At the DFT (HSE06) level, NiN2O2F4 in C2/m (start: HSE06) shows a bandgap of the HSE06 calculation used as input to G0W0 of 2.46 eV.
According to DFT (HSE06), InMoO3 in R3c (start: HSE06) has a bandgap of the HSE06 calculation used as input to G0W0 of 1.37 eV.
At the DFT (HSE06) level, tetragonal Cu3SiO4 in I-42m, tetragonal shows a bandgap of the HSE06 calculation used as input to G0W0 of 1.23 eV.
At the DFT (HSE06) level, triclinic Ti5LiK2O12 in P1, triclinic (start: HSE06) shows a bandgap of the HSE06 calculation used as input to G0W0 of 2.22 eV.
At the DFT (HSE06) level, SrCuO2 in Cmcm shows a bandgap of the HSE06 calculation used as input to G0W0 of 3.33 eV.
According to DFT (HSE06), monoclinic CdCuO2 in P21/c, monoclinic (start: HSE06) has a bandgap of the HSE06 calculation used as input to G0W0 of 1.66 eV.
At the DFT (HSE06) level, triclinic Mo2Ta2Fe3O12 in P1, triclinic (start: HSE06) shows a bandgap of the HSE06 calculation used as input to G0W0 of 1.63 eV.
At the DFT (HSE06) level, rhombohedral MoGaZnO4 in R3m, rhombohedral (start: HSE06) shows a bandgap of the HSE06 calculation used as input to G0W0 of 1.77 eV.
According to DFT (HSE06), monoclinic MnCdCu3SbO6 in C2, monoclinic (start: HSE06) has a bandgap of the HSE06 calculation used as input to G0W0 of 1.82 eV.
At the DFT (HSE06) level, rhombohedral Ni3HgO4 in R-3m, rhombohedral shows a bandgap of the HSE06 calculation used as input to G0W0 of 1.16 eV.
At the DFT (HSE06) level, rhombohedral Ni3BBrO8 in R-3m, rhombohedral (start: HSE06) shows a bandgap of the HSE06 calculation used as input to G0W0 of 2.41 eV.
At the DFT (HSE06) level, orthorhombic FeZnO2 in Fdd2, orthorhombic (start: HSE06) shows a bandgap of the HSE06 calculation used as input to G0W0 of 0.96 eV.
At the DFT (HSE06) level, rhombohedral Ni3Mg3CuLiO8 in R-3m, rhombohedral (start: HSE06) shows a bandgap of the HSE06 calculation used as input to G0W0 of 1.86 eV.
At the DFT (HSE06) level, MgSn2VO6 in R3 (start: HSE06) shows a bandgap of the HSE06 calculation used as input to G0W0 of 0.99 eV.
According to DFT (HSE06), NiNb2O6 in P42/mnm has a bandgap of the HSE06 calculation used as input to G0W0 of 3.56 eV.
At the DFT (HSE06) level, trigonal Ni2HgMgO4 in P-3m1, trigonal (start: HSE06) shows a bandgap of the HSE06 calculation used as input to G0W0 of 1.74 eV.
According to DFT (HSE06), monoclinic NiCu2N2F4 in P2/m, monoclinic (start: HSE06) has a bandgap of the HSE06 calculation used as input to G0W0 of 3.32 eV.
According to DFT (HSE06), rhombohedral NiHgO2 in R-3m, rhombohedral (start: HSE06) has a bandgap of the HSE06 calculation used as input to G0W0 of 2.14 eV.
According to DFT (HSE06), monoclinic SnMnCu2O4 in P2/m, monoclinic (start: HSE06) has a bandgap of the HSE06 calculation used as input to G0W0 of 1.60 eV.
At the DFT (HSE06) level, tetragonal Cd3CuO4 in P-4m2, tetragonal (start: HSE06) shows a bandgap of the HSE06 calculation used as input to G0W0 of 0.96 eV.
According to DFT (HSE06), triclinic Ag3MnNO3F6 in P1, triclinic (start: HSE06) has a bandgap of the HSE06 calculation used as input to G0W0 of 3.11 eV.
At the DFT (HSE06) level, Fe3Mo5O12 in P1 (start: HSE06) shows a bandgap of the HSE06 calculation used as input to G0W0 of 1.45 eV.
According to DFT (HSE06), triclinic CrAg2CO2F6 in P-1, triclinic (start: HSE06) has a bandgap of the HSE06 calculation used as input to G0W0 of 1.84 eV.
At the DFT (HSE06) level, triclinic Ag2CoSO4F3 in P1, triclinic (start: HSE06) shows a bandgap of the HSE06 calculation used as input to G0W0 of 1.99 eV.